Calculated properties

HISS run on MoTa2 (space group Fmmm, #69) finished: near-Fermi-level density of states (DOS, window half-width ≈ 0.2 eV) = 0.709 states/eV per atom, Fermi-surface average of vF = 6.614 10⁵ m/s
rev-vdW-DF2 run on famatinite Cu3SbS4 (space group I-42m, #121), +1% uniaxial strain along [100] finished: near-Fermi-level density of states (DOS, window half-width ≈ 0.2 eV) = 0.202 states/eV per atom
HSE12s run on Ga2NiZr6 (space group P-62m, #189), at 6 GPa (remark: doubtful: the k-mesh, or the interpolation on it, may be too coarse) finished: near-Fermi-level density of states (DOS, window half-width ≈ 0.2 eV) = 0.923 states/eV per atom
r²SCAN run on V3Cu (space group Cmmm) finished: near-Fermi-level density of states (DOS, window half-width ≈ 0.2 eV) = 0.888 states/eV per atom, Fermi-surface average of vF = 3.396 10⁵ m/s, direction-averaged ωp = 5.258 eV, (ρλ)_avg over directions = 7.624 10⁻¹⁶ Ω m²
GGA-PBEsol run on HfTiMnAu (space group P4mm), on the lattice of HfTiMnNi finished: near-Fermi-level density of states (DOS, window half-width ≈ 0.2 eV) = 0.747 states/eV per atom, Fermi-surface average of vF = 3.627 10⁵ m/s
HSE12s run on GaZnNi (space group Amm2, #38) (remark: doubtful: the k-mesh, or the interpolation on it, may be too coarse) finished: near-Fermi-level density of states (DOS, window half-width ≈ 0.2 eV) = 0.296 states/eV per atom
GGA-PBEsol run on Zn3PtBa (space group I4mm, #107) finished: near-Fermi-level density of states (DOS, window half-width ≈ 0.2 eV) = 0.469 states/eV per atom, Voigt–Reuss–Hill shear modulus = 18.91 GPa, E_VRH = 51.64 GPa, elastic constant C11 = 92.23 GPa, elastic constant C12 = 33.73 GPa, elastic constant C13 = 61.35 GPa
GGA-PBEsol run on Pt3YB (space group P4mm, #99) finished: near-Fermi-level density of states (DOS, window half-width ≈ 0.2 eV) = 0.182 states/eV per atom, Voigt–Reuss–Hill shear modulus = 63.35 GPa, E_VRH = 172.2 GPa, elastic constant C11 = 281.2 GPa, elastic constant C12 = 167.1 GPa, elastic constant C13 = 164.4 GPa